Compound  Space group  Method  Excess enthalpy over a mechanical mixture of F-43m ZnS and F-43m HgS [meV per atom]
ZnHgS2  P-4m2  MACE-MPA-0 (machine-learned potential)  20.34